Simulation summary

| compound | symmetry | case | method | remark | result |
|---|---|---|---|---|---|
| interstitial H in a non-crystalline In-Al-Zn mixed oxide (In:Al:Zn = 3:1:2 by moles of metal) | - | number of atoms: 154, sample index: 6 | HSE06 + transition-state theory with r2SCAN prefactors | a learned potential made the glass; the activation energy is too high, to judge by measurements on In-Ga-Zn oxides | log10 of the defect diffusion coefficient in cm²/s for charge state +1 at 100 °C -15.5; log10 of the defect diffusion coefficient in cm²/s for charge state +1 at 200 °C -12.6; log10 of the defect diffusion coefficient in cm²/s for charge state +1 at 300 °C -10.7; log10 of the defect diffusion coefficient in cm²/s for charge state +1 at 400 °C -9.4 |
| PtAl2 (platinum dialuminide) | Fm-3m | fluorite structure, uniaxial tension along [110], all other stress components relaxed | DFT (PBEsol) | past the first instability in r2SCAN | tensile Cauchy stress σ at a strain of 17.5% 22.8 GPa |